Simulation summary

ZrPdAl2 (Cmcm) by r2SCAN => elongation of the equilibrium shape 1.03, flatness of the equilibrium shape 1.12, share of the equilibrium shape on its main form of face 30 %, mean surface energy of the equilibrium shape 1.775 J/m², formation energy of a 5 nm particle -0.527 eV per atom, sphericity of the equilibrium shape 0.96
tetragonal Rh5Pt2 (I4/mmm) by r2SCAN => elongation of the equilibrium shape 1, flatness of the equilibrium shape 1.21, mean surface energy of the equilibrium shape 2.14 J/m², formation energy of a 5 nm particle 0.232 eV per atom, sphericity of the equilibrium shape 0.94
orthorhombic HfTa2C3 (Immm) by r2SCAN+rVV10 => elongation of the equilibrium shape 1, flatness of the equilibrium shape 1.001, mean surface energy of the equilibrium shape 2.11 J/m², formation energy of a 5 nm particle -0.657 eV per atom, sphericity of the equilibrium shape 0.81
orthorhombic Sr3Pd3Sn (Cmcm) by r2SCAN+rVV10 => elongation of the equilibrium shape 1.08, flatness of the equilibrium shape 1.067, share of the equilibrium shape on its main form of face 27 %, mean surface energy of the equilibrium shape 0.85 J/m², formation energy of a 5 nm particle -0.505 eV per atom, sphericity of the equilibrium shape 0.95
orthorhombic SrIrIn4 (Pmma) by r2SCAN+rVV10 => elongation of the equilibrium shape 1.07, flatness of the equilibrium shape 1.06, share of the equilibrium shape on its main form of face 35 %, mean surface energy of the equilibrium shape 1.059 J/m², formation energy of a 5 nm particle -0.280 eV per atom, sphericity of the equilibrium shape 0.96
rhombohedral Ti5Ga2C3 (R-3m) by r2SCAN => elongation of the equilibrium shape 1.13, flatness of the equilibrium shape 1, share of the equilibrium shape on its main form of face 42 %, mean surface energy of the equilibrium shape 2.17 J/m², formation energy of a 5 nm particle -0.664 eV per atom, sphericity of the equilibrium shape 0.91
HoHfGe (P4/nmm) by r2SCAN => elongation of the equilibrium shape 1, flatness of the equilibrium shape 1.65, share of the equilibrium shape on its main form of face 40.1 %, mean surface energy of the equilibrium shape 1.28 J/m², formation energy of a 5 nm particle -0.500 eV per atom, sphericity of the equilibrium shape 0.88
orthorhombic Ti3SiN (Cmcm) by r2SCAN => elongation of the equilibrium shape 1.18, flatness of the equilibrium shape 1.02, share of the equilibrium shape on its main form of face 53 %, mean surface energy of the equilibrium shape 2.168 J/m², formation energy of a 5 nm particle -1.057 eV per atom, sphericity of the equilibrium shape 0.90